DFT results

Compound, Symmetry, Functional, Result
YZr3Fe8, R3m, r²SCAN, resistivity–mean free path product along the worst axis 18.3 ×10⁻¹⁶ Ω m²; degree of transport spin polarisation 15 %
ordered BaPd2Sn0.5Ge1.5, P-4m2, r²SCAN, resistivity–mean free path product along the worst axis 43.5 ×10⁻¹⁶ Ω m²